We ran r²SCAN-D4//ωB97X-D3(BJ) on the gas-phase dissociative ionization e⁻ + HfMeCl → HfMe + Cl⁺ + 2 e⁻ (remark: not checked against measurements) and found that its thermochemical threshold at 0 K is 18.34 eV.
We ran RPBE on r²SCAN+rVV10 geometries on one sodium atom on a free-standing, defect-free graphene sheet (remark: not checked against measurements) and found that its Eb for penetration through the sheet, from the landing site is 12.27 eV.
When a surface Ti atom (bonded to 3 O, and to 2 O of the adsorbate; 0.8 Å above the adsorbate-free surface's top heavy atom) beside reacted O3 (split into O (on Ti) and O2 (on Ti)) on O-terminated TiN(111) (1 ML of O on the sites of the next N layer, with H on one third of the O atoms) (surface coverage 1.08 nm⁻²) is calculated with r²SCAN ΔSCF on r²SCAN+rVV10 geometries (remark: its lab check passed, but had no case like this; an idealized termination; other products may be lower), the binding energy offset of the titanium 2p3/2 photoemission peak from the substrate's own peak is 1.38 eV, the ΔBE_initial(Ti 2p3/2) vs. substrate peak is 0.53 eV and the Ti 2p3/2 XPS shift due to final-state effects, measured from the substrate's own peak is 0.85 eV.
We ran DFT-r2SCAN on β-Ga2O3 (C2/m) with substitutional Ta_Ga at a concentration of 1.6×10²¹ cm⁻³ (4.17% of Ga sites) (periodic neutral impurity centers, 6 O in the first coordination shell, pristine r2SCAN lattice vectors, non-SOC calculation) (remark: the same calculation in HSE06 missed its lab check) and found that its Burstein–Moss shift of the undoped host at the same electron concentration in the rigid-band approximation is 1.370 eV, its optical effective mass for the same electron doping modeled by a rigid Fermi-level shift in the undoped host is 0.485 mₑ and its unscreened ħω_p (undoped host, rigid bands, same electron concentration) is 2.12 eV.